Calculated properties

* Ti₂NbAu (P4/mmm, tetragonal): r2SCAN plasma frequency 5.02 eV, rms Fermi velocity 4.08 ×10⁵ m/s, resistivity times mean free path 8.43 ×10⁻¹⁶ Ω m², lowest plasma frequency 4.06 eV, highest plasma frequency 5.44 eV, resistivity times mean free path along best axis 7.25 ×10⁻¹⁶ Ω m²
* BaLa₂Ag (P4mm, tetragonal): r2SCAN colour CIELAB (L*) 81, colour CIELAB (a*) 1, colour CIELAB (b*) 5, colour CIELAB (C*) 5
* TaAlB₄ (P6/mmm, hexagonal): r2SCAN nearest neighbours (B–B) 1.73 Å, nearest neighbours (Al–B) 2.38 Å, nearest neighbours (Ta–B) 2.48 Å
* Ba2ThRuO6 (C2/m): r2SCAN Neel temperature 85 K, mean field temperature 109 K, Curie Weiss temperature -87 K, magnon bandwidth 31 meV, fastest magnon speed 17 km/s, slowest magnon speed 13 km/s